Calculated properties

low-density non-crystalline InGaZnO$_{4}$ (mass density 4.75 g/cm³), Zn atom (bonded to 4 O; 3.40 Å from the defect) at an O vacancy holding one H (charge +1; as H on metal; the missing O was bonded to 2 In and 1 Ga; nearest metals Ga at 1.8 Å, In at 2.3 Å, In at 2.4 Å, Ga at 3.3 Å and Zn at 3.4 Å) by r²SCAN (remark: such values missed their lab check; a learned potential made the glass) => quadrupole coupling C_Q of ⁶⁷Zn 43.5 MHz, field-gradient asymmetry η 0.43